Task: estimate the HSE result for the germanium–vacancy pair in diamond (carbon) (charge 0, spin 1, about D3d symmetry, nucleus: C with 4 C at 1.53 to 1.55 Å, 2.44 Å from the atom with the most spin, mean of 12 alike).
Answer: ¹³C hyperfine A-tensor eigenvalue closest to zero 3.37 MHz, middle principal component of the carbon-13 HFC tensor (ordered by magnitude) 3.45 MHz, ¹³C hyperfine principal value Azz (largest in magnitude) 7.28 MHz and core polarisation term of the ¹³C isotropic HFCC -1.25 MHz

Task: estimate the HSE result for a platinum substitutional on silicon in 4H-carborundum (4H polytype, charge 0, spin 1, on the hexagonal site of Si, about Cs symmetry, nucleus: C with 4 Si at 1.88 to 1.89 Å, 4.75 Å from the atom with the most spin, mean of 2 alike) (remark: the ground state is unsure).
Answer: ¹³C hyperfine A-tensor eigenvalue closest to zero 5.45 MHz, middle principal component of the carbon-13 HFC tensor (ordered by magnitude) 5.48 MHz, ¹³C hyperfine principal value Azz (largest in magnitude) 8.69 MHz and core polarisation term of the ¹³C isotropic HFCC -0.94 MHz